First-principles data

PW6B95-D3(BJ)//ωB97X-D3(BJ) run on metathesis reaction RhCl(PF3)2 + Si2H6 → RhH(PF3)2 + SiH3SiH2Cl in the gas phase (remark: not checked against measurements; the saddle lies below the separated products) finished: ΔH‡(298 K) relative to separated reactants on the singlet surface = -66.5 kJ mol⁻¹
PBE0-D3(BJ)//ωB97X-D3(BJ) run on N⁺ + O + 2e⁻ channel of gas-phase NO electron ionization (remark: not checked against measurements) finished: thermochemical threshold E_th(0 K) = 21.21 eV
rev-vdW-DF2 run on SiI2CH3* → CH3* + SiI2* on the Si-terminated TiSi(210) surface (b < c < a) (remark: not checked against measurements; a bond is so stretched that an adsorbate may be little more than its pieces) finished: reaction energy for separately adsorbed reactants and products = 0.50 eV
RPBE run on fcc Cu(111)/hcp Ru(0001) interface with 14.9 O atoms/nm², listed from the bottom up, matched at 13:12 surface cells, strained by up to 1.4%, each crystal's close-packed rows turned from the last one's by 16° (remark: the same calculation in r2SCAN missed its lab check; an idealized interface; a small or negative work is unsure) finished: interface-stack work of separation, weakest plane = 0.10 J/m²
r²SCAN+rVV10 run on one Al atom on free-standing pristine monolayer 1T-TiS2, where it lands finished: Bader charge of Al = 1.76 e, d_min(Al–S) = 2.26 Å
HSE06 hybrid DFT run on charge-compensated Y-doped tetragonal Hf0.5Zr0.5O2 (P42/nmc) with Y on 18.8% of cation sites and vacancies on 4.69% of O sites, stress-free, one quasi-random Hf13Zr13Y6O61 cell (remark: not checked against measurements; the tetragonal cell is distorted, and is tetragonal only on average; nearer to cubic than to tetragonal) finished: shortest axis of the pseudocubic unit cell = 5.129 Å, b_pc (a_pc ≤ b_pc ≤ c_pc) = 5.139 Å, largest pseudocubic lattice parameter = 5.140 Å
PBE0-D3(BJ)//ωB97X-D3(BJ) run on reactant-side complex (gas-phase ligand exchange, Si(OCH3)4 + AlH3 → SiH(OCH3)3 + AlH2(CH3O)), singlet (remark: not checked against measurements) finished: relative enthalpy at 298 K (vs. separated reactants) = -94.1 kJ mol⁻¹
r²SCAN+rVV10 run on CH2-bridged OSG (SiCOH) with CH2 at 25% of the bridging sites (modeled as Si32C16O48H32), one N2 molecule, at one cell's bottleneck, in a ring of 7 Si, 1 C and 6 O atoms, centred 1.53 Å from the nearest atom of the undisturbed glass, closest contact N to H 2.38 Å (remark: the glass is a bond-switching model; the top is approximate, as no saddle converged) finished: diffusion jump length λ = 5.6 Å, maximum net displacement of a glass atom in the jump over the barrier = 0.6 Å, single-hop migration barrier from the shallower site (coarser settings) = 0.46 eV, migration energy E_m for that individual jump from its deeper side, computed with coarser settings = 1.15 eV
rev-vdW-DF2 on r²SCAN+rVV10 geometries run on amorphous Si2N2O, one Kr atom, at one cell's lowest site, centred 2.4 Å from the nearest atom of the undisturbed glass, closest contact Kr to O 2.65 Å (remark: not checked against measurements; a learned potential made the glass) finished: ΔE_sol (free gas → dissolved state, negative if exothermic) = 1.54 eV
r²SCAN+rVV10 run on β-Si3N4(0001) with 6.0 × 10^14 cm⁻² NH2 and 6.0 × 10^14 cm⁻² NH, etch step (*N)2(*NH)Si(NH2) + H2O(g) → (*N)(*NH)Si(NH2)(OH) + *NH (H2O breaking the Si-N back bond (to *N)), 1.50 nm² cell finished: zero-point vibrational energy correction to the adsorption energy before reaction = 0.1 eV, zero-point contribution to the reaction energy, referenced to the separated reactants and taken to the product = 0.14 eV
PBE0-D3(BJ)//ωB97X-D3(BJ) run on gas-phase dissociation SiHMe(OEt) → SiHMe + OEt (remark: not checked against measurements; a structure keeps a stray imaginary mode) finished: 0 K bond dissociation energy = 3.74 eV
r2SCAN meta-GGA run on Mo in Im-3m, No. 229, freestanding 0.18-nm-thick (111)-oriented thin film, 2 atomic layers, 300 K, current along [10-1] (remark: not checked against measurements; magnetic here, unlike the bulk, perhaps spuriously; gapped, so only thermal carriers conduct and the value is very unsure) finished: Sharvin conductance per unit width = 0.000 G₀/nm, area-normalized ballistic conductance = 0.000 ×10¹⁵ S/m², ballistic G/A as a fraction of the bulk value = 0.000, fraction of bulk conductivity at the same constant scattering time = 0.000
r2SCAN meta-GGA run on m-O2Zr, Mn dopant on a Zr site, in its lowest form at each charge (remark: not checked against measurements) finished: ΔV_rel (q = -1, E_F = E_V) = 0.0 Å3, relaxation volume in charge state -1 with the Fermi level at the conduction band minimum = -0.1 Å3
r²SCAN+rVV10 run on 3-layer H-MoTe2 with AbA CaC AbA stacking, sites lettered from the bottom, anions in capitals, doped by two symmetric gates, carriers at 300 K, atoms held fixed (remark: not checked against measurements) finished: fractional carrier population of layer 1 from the bottom at a p-type doping of 0.3×10¹³ cm⁻² = 0.33, fractional carrier population of layer 2 from the bottom at a p-type doping of 0.3×10¹³ cm⁻² = 0.33, fractional carrier population of layer 3 from the bottom at a p-type doping of 0.3×10¹³ cm⁻² = 0.33, fraction of the added charge held by layer 1 from the bottom with the stack doped to 0.3×10¹³ electrons per cm² = 0.22, fraction of the added charge held by layer 2 from the bottom with the stack doped to 0.3×10¹³ electrons per cm² = 0.57, fraction of the added charge held by layer 3 from the bottom with the stack doped to 0.3×10¹³ electrons per cm² = 0.22
r²SCAN + defect scattering theory run on AuAl2 in Fm-3m, Au on Al's site (remark: not checked against measurements; spin-orbit coupling would change it) finished: Δρ_0/c in the dilute limit = 5.17 μΩ cm per at.%
CCSD(T)//ωB97X-D3(BJ) run on gas-phase reaction e + IrHF3 → IrHF2 + F⁺ + 2e (remark: not checked against measurements) finished: thermochemical threshold E_th(0 K) = 20.06 eV
HSE06//r²SCAN+rVV10 run on rearranged bare monoclinic HfO2(001) after replacement of 5.7 O/nm² with 2 F each, 1.05 nm² cell finished: E_v of the slab's upper half relative to E_vac = -9.72 eV, lowest unoccupied state in the upper half of the slab, referenced to the vacuum level = -3.53 eV
HSE06 ΔSCF on r²SCAN+rVV10 geometries run on hydroxylated α-cristobalite SiO2(101) (single silanols, 4.9 OH/nm²), C atom (in C4H12NSi; bonded to 3 H and C; one of 2 alike) of the adsorbed product of the step O-H* + SiH2(NEt2)2 → O-SiH2(NEt2)* + HNEt2, coverage 0.61 per nm² (remark: its lab check passed, but had no case like this; the product may have lower forms) finished: BE(C 1s) relative to E_vac of the surface prior to adsorption (single-line experimental calibration) = 290.39 eV
r2SCAN meta-GGA run on Ir in Fm-3m, Ge on Ir's site at the intrinsic stacking fault on (111) (remark: this method missed its lab check) finished: change in fault energy per 1% of sites, estimated for a dilute random solid solution = -16.8 mJ/m²
DFT (PBEsol) run on polar o-Hf0.5Zr0.5O2 co-doped on the cation sublattice with Sc (3.12%) and Ta (3.12%), stress-free, one quasi-random Hf15Zr15ScTaO64 cell, uniform polarization reversal with oxygen crossing the cation planes, through Pbcm (remark: the same calculation in r2SCAN+rVV10 missed its lab check; real films switch at far lower fields) finished: intrinsic E_c from the steepest slope of the path (forward) = 16.3 MV/cm, E_c,int from the path's maximum slope, backward direction = 16.3 MV/cm
RPBE run on diffusion of the Si self-interstitial along the Σ3 (112)[1-10] symmetric tilt grain boundary in fluorite CoSi2 (remark: not checked against measurements; the defect's lowest form includes an antisite, and might come apart) finished: defect segregation energy with respect to bulk CoSi2 (negative = bound) = -0.25 eV
PBE0-D3(BJ)//ωB97X-D3(BJ) run on gaseous IrOBr4⁻, triplet, anion of: tetrabromooxoiridium (remark: the singlet is spin-contaminated, so the true gap is probably about twice this) finished: E(singlet) − E(triplet) = 0.27 eV
DFT (PBEsol) run on single Ru adatom on Pt_1ML/Ru(0001) (pseudomorphic) (remark: the same calculation in r2SCAN+rVV10 missed its lab check on metal adatoms; the added element's arrangement is assumed) finished: adatom adsorption energy E_ads (gas-phase atom as zero, negative if bound) = -4.327 eV
r²SCAN+rVV10 run on SiH4 adsorbed on Si0.5Ge0.5(100)-(2×1), with one H on each dimer atom, coverage 0.82 per nm², intact (remark: one random arrangement of the alloy) finished: E_def,surf = 0.00 eV, deformation energy of the adsorbate = 0.00 eV, interaction term of the adsorption energy, with adsorbate and surface in their deformed geometries = -0.20 eV, non-local dispersion part of the adsorption energy = -0.14 eV, ΔZPE_ads = 0.03 eV, harmonic wavenumber of the highest-frequency adsorbate mode = 2238 cm-1